First-principles data

We ran DD-r²SCAN on a C_O-Sc_Hf pair in HfO2 (hafnium oxide) in Pca21 (ground-state configuration in each charge state) (remark: not checked against measurements) and found that its lowest principal value of the elastic dipole tensor for q = +3, EF = E_VBM (positive = expansive) is 3.6 eV, its middle of the three eigenvalues of the elastic dipole P, charge state q = +3, Fermi level pinned at the VBM, P > 0 for expansion is 12.7 eV and its highest elastic dipole principal value for the defect with charge +3, Fermi level at the top of the valence band (expansion positive) is 18.1 eV. When a La_Al-Zn_Al pair in alpha-Al2O3 in R-3c (ground-state configuration in each charge state) is calculated with DFT-HSE06 (remark: not checked against measurements), the lowest principal value of the elastic dipole tensor for q = -1, EF = E_VBM (positive = expansive) is 18.9 eV, the middle of the three eigenvalues of the elastic dipole P, charge state q = -1, Fermi level pinned at the VBM, P > 0 for expansion is 45.0 eV and the highest elastic dipole principal value for the defect with charge -1, Fermi level at the top of the valence band (expansion positive) is 48.7 eV. We ran DD-r²SCAN on an Os_Zn center in ZnO (zinc oxide) (ground-state configuration in each charge state) (remark: the spin is unsure; not checked against measurements) and found that its lowest principal value of the elastic dipole tensor for q = +1, EF = E_VBM (positive = expansive) is 3.0 eV, its middle of the three eigenvalues of the elastic dipole P, charge state q = +1, Fermi level pinned at the VBM, P > 0 for expansion is 8.2 eV and its highest elastic dipole principal value for the defect with charge +1, Fermi level at the top of the valence band (expansion positive) is 14.5 eV. When N on O's site next to Ta on Hf's site in HfZrO4 in Pc (an ordered alloy, in its lowest form at each charge) is calculated with DFT-r2SCAN (remark: not checked against measurements), the lowest eigenvalue of the elastic dipole tensor in charge state 0 (positive for lattice expansion) is -3.4 eV, the median of the three elastic dipole tensor eigenvalues for the defect with charge 0 (positive when the crystal tends to expand) is -1.8 eV and the P1 in the 0 charge state (elastic dipole principal values ordered P1 ≥ P2 ≥ P3, positive for dilatation of the crystal) is -1.1 eV. When Be on Ga's site next to Zn on Ga's site in β-Ga2O3 in C2/m (in its lowest form at each charge) is calculated with DFT-HSE06 (remark: the supercell may bias an open shell's anisotropy; not checked against measurements), the lowest principal value of the elastic dipole tensor for q = -1, EF = E_VBM (positive = expansive) is -5.1 eV, the middle of the three eigenvalues of the elastic dipole P, charge state q = -1, Fermi level pinned at the VBM, P > 0 for expansion is -4.4 eV and the highest elastic dipole principal value for the defect with charge -1, Fermi level at the top of the valence band (expansion positive) is -1.4 eV. When C on Si's site next to S on Si's site in diamond cubic Si in Fd-3m (in its lowest form at each charge) is calculated with DFT-r2SCAN, the lowest principal value of the elastic dipole tensor for q = +1, EF = E_VBM (positive = expansive) is -16.5 eV, the middle of the three eigenvalues of the elastic dipole P, charge state q = +1, Fermi level pinned at the VBM, P > 0 for expansion is -16.5 eV and the highest elastic dipole principal value for the defect with charge +1, Fermi level at the top of the valence band (expansion positive) is 3.0 eV.